First-principles data

Calculations on PH₃ adsorbed on the clean m-ZrO₂(001) surface (coverage 0.93 per nm², intact) with r2SCAN+rVV10 (remark: the surface is metastable, as it has a lower form) yield a shortest P-Zr bond length between adsorbate and surface of 2.91 Å and a largest adsorption-induced change in P-H bond length of -0.016 Å.